La2Ag3Al (Cm) / r2SCAN / Im ε_inter at ħω = 3 eV 7.6 / Im ε_inter at ħω = 5 eV 5.8
Pr2MgGe2 (P4/mbm) / r2SCAN / Im ε_inter at ħω = 0.5 eV 14 / Im ε_inter at ħω = 0.75 eV 17 / Im ε_inter at ħω = 1 eV 14 / Im ε_inter at ħω = 1.25 eV 15 / Im ε_inter at ħω = 1.5 eV 17 / Im ε_inter at ħω = 2 eV 19